Computed values

gas-phase reaction Ru(thd)2 → Ru(thd) + thd, thd: 2,2,6,6-tetramethyl-3,5-heptanedionato
functional: PBE0-D3(BJ)
Ru-O internuclear distance to the outgoing ligand in the undissociated reactant: 1.976 angstrom
Σ(Wiberg-Mayer bond orders) to the leaving ligand: 0.95
QTAIM charge of the leaving ligand in the reactant: -0.63 e
vertical bond dissociation energy, electronic energy only: 534 kJ mol⁻¹